Simulation summary

Rb2RhInH6 (Fm-3m) was studied in r2SCANh, where its magnetic moment per atom equals 0.00 μB/atom. Within r2SCAN, LaZnPO (P4/nmm) is found to have a magnetic moment per atom of 0.00 μB/atom.